First-principles data

When CuInSnS₄ thiospinel (Imma) is calculated with r²SCAN+rVV10, the magnetic moment is 0.00 μB/atom.
When rhombohedral InF₃ (R-3c) is calculated with r²SCAN, the magnetic moment is 0.00 μB/atom.
When tetragonal BaMg₂V₂O₈ (I4₁/acd) is calculated with r²SCAN+U, the magnetic moment is 0.00 μB/atom.
When cubic V₇Pd (Im-3m) is calculated with r²SCAN, the magnetic moment is 0.00 μB/atom.
When α-GaGeTe is calculated with r²SCAN+D4, the magnetic moment is 0.00 μB/atom.
We ran PBEsol on Nb4SiTe4 (Pbam) and found that its magnetic moment is 0.00 μB/atom.
We ran r²SCAN on AgGe4Te5 (I4/mmm) and found that its magnetic moment is 0.00 μB/atom.
When Ti2ZnC (P63/mmc) is calculated with r²SCAN, the magnetic moment is 0.00 μB/atom.